First-principles data

F-covered Ir(111) (1.0 F atoms per nm² on the terrace), etch step *IrF4 + *F → IrF5(g) (the Ir is an adatom, and takes F from the terrace), 1.02 nm² slab cell
functional: r2SCAN+rVV10
remark: other bonds change too
q_TS(F) of the reacting atom (Bader): -0.59 e

Re(0001) with 1.0 F per nm² on its terrace, etch step *ReF4 + *F → ReF5(g) (the Re is an adatom, and takes F from the terrace), 1.05 nm² cell
functional: r2SCAN+rVV10
q_TS(F) of the reacting atom (Bader): -0.67 e

Nb(110) with 3.3 F per nm² on its terrace, etch step *NbOF + *F → NbOF2(g) (the Nb is an adatom, and takes F from the terrace), 1.23 nm² cell
functional: r2SCAN+rVV10
remark: its electronic state is in doubt
q_TS(F) of the reacting atom (Bader): -0.80 e

Mo(110) with 8.0 F per nm² on its terrace, etch step *MoF4 + *F → MoF5(g) (the Mo is an adatom, and takes F from the terrace), 1.12 nm² cell
functional: r2SCAN+rVV10
q_TS(F) of the reacting atom (Bader): -0.71 e